Computed values

B2GP-PLYP-D3(BJ)//ωB97X-D3(BJ) gives the gas-phase dissociative electron attachment e⁻ + 1-C4H8 → CH3CH2CHCH + H⁻ (parent molecule: 1-butene) (remark: not checked against measurements) a 0 K thermochemical threshold energy of 4.15 eV.
CCSD(T)//ωB97X-D3(BJ) predicts that the electron-induced heterolytic cleavage SeI₄ → SeI₃⁺ + I⁻ in the gas phase (remark: not checked against measurements) has a 0 K thermochemical threshold energy of 5.11 eV.
PBE0-D3(BJ)//ωB97X-D3(BJ) predicts that SiCl₂⁻ formation through loss of neutral CO in DEA to gaseous SiCl₂(CO) (remark: not checked against measurements) has a 0 K thermochemical threshold energy of -1.19 eV.
r²SCAN-D4//ωB97X-D3(BJ) predicts that the electron-impact fragmentation of Rh(OAc)₂ gas into the positive ion Rh(OAc)⁺ and the negative ion OAc⁻ (remark: not checked against measurements) has a 0 K thermochemical threshold energy of 8.85 eV.
ωB97M-V//ωB97X-D3(BJ) gives the gas-phase ion-pair formation e⁻ + NiH(acac) → NiH⁺ + acac⁻ + e⁻ (acac: acetylacetonato) (remark: not checked against measurements) a 0 K thermochemical threshold energy of 9.32 eV.
CCSD(T)//ωB97X-D3(BJ) predicts that the gas-phase dissociative electron attachment e⁻ + Mg(NMe2)(OH) → Mg(NMe2) + OH⁻ (remark: not checked against measurements) has a 0 K thermochemical threshold energy of 2.97 eV.
ωB97M-V//ωB97X-D3(BJ) predicts that the gas-phase dissociative electron attachment e⁻ + BMe2(O2CH) → BMe(O2CH) + CH3⁻ (remark: not checked against measurements) has a 0 K thermochemical threshold energy of 3.41 eV.
r²SCAN-D4//ωB97X-D3(BJ) gives the gas-phase dissociative electron attachment e⁻ + Ru(acac)2(CO)2 → Ru(acac)(CO)2 + acac⁻ (acac: acetylacetonato) (remark: not checked against measurements) a 0 K thermochemical threshold energy of 0.57 eV.
r²SCAN-D4//ωB97X-D3(BJ) gives the gas-phase dissociative electron attachment e⁻ + GaMe(OtBu) → GaMe + OtBu⁻ (remark: not checked against measurements) a 0 K thermochemical threshold energy of 0.76 eV.
PBE0-D3(BJ)//ωB97X-D3(BJ) predicts that dissociative electron attachment to gas-phase MnOBr₂ yielding Br⁻ and MnOBr (remark: not checked against measurements) has a 0 K thermochemical threshold energy of -0.99 eV.
ωB97M-V//ωB97X-D3(BJ) predicts that dissociative electron attachment to gas-phase FeBr(CO)₂ yielding Br⁻ and Fe(CO)₂ (remark: not checked against measurements; the double hybrid and the other functionals disagree; a ground state's spin is unsure) has a 0 K thermochemical threshold energy of 0.43 eV.
B2GP-PLYP-D3(BJ)//ωB97X-D3(BJ) gives the gas-phase dissociative electron attachment e⁻ + NEt3 → NEt2 + C2H5⁻ (parent molecule: triethylamine) (remark: not checked against measurements) a 0 K thermochemical threshold energy of 3.39 eV.
ωB97M-V//ωB97X-D3(BJ) predicts that the gas-phase dissociative ionization e⁻ + SOCl → SO + Cl⁺ + 2 e⁻ (remark: not checked against measurements) has a 0 K thermochemical threshold energy of 15.36 eV.
B2GP-PLYP-D3(BJ)//ωB97X-D3(BJ) gives the gas-phase dissociative electron attachment e⁻ + Mg(OH)(OiPr) → Mg(OiPr)⁻ + OH (remark: not checked against measurements) a 0 K thermochemical threshold energy of 3.44 eV.
CCSD(T)//ωB97X-D3(BJ) gives the ionizing collision of an electron with a free ZrCl(NH₂)₃ molecule producing Zr(NH₂)₃ + Cl⁺ + 2e (remark: not checked against measurements) a 0 K thermochemical threshold energy of 18.12 eV.
B2GP-PLYP-D3(BJ)//ωB97X-D3(BJ) gives IrBr(CO)⁻ formation through loss of neutral CO in DEA to gaseous IrBr(CO)₂ (remark: not checked against measurements) a 0 K thermochemical threshold energy of -0.68 eV.